First-principles data

monoclinic AlCsP₂S₄Se₃ (space group C2) by HSE → calculated band gap 2.95 eV
orthorhombic O₅PW (space group Fddd) by r²SCAN+U → calculated band gap 0.98 eV
trigonal CsO₈S₂Sc (space group P3̄m1) by HSE → calculated band gap 6.21 eV
monoclinic IO₆Sb₄ (space group C2/m) by r²SCAN+rVV10 → calculated band gap 0.00 eV
monoclinic C₈H₄Cl₂CuN₂S₄ (space group C2/m) by HSE → calculated band gap 0.90 eV
triclinic AgBF₆Rb₂ (space group P1) by HSE → calculated band gap 5.02 eV
Mg5Rh6P (space group Immm) by r²SCAN → calculated band gap 0.00 eV
cubic As₃Ga₄Sb (space group P4̄3m) by GW (G0W0 from r²SCAN) → calculated band gap 0.90 eV [measured: GaAs0.75Sb0.25 (alloy, F-43m): band gap 1.08 eV (film, 300 K, photoemission)]